DFT results

tetragonal GeO2 by r2SCAN → a-axis length 4.414 Å, unit cell dimension c 2.878 Å [observed: a = 4.39, c = 2.86 Å (rutile)]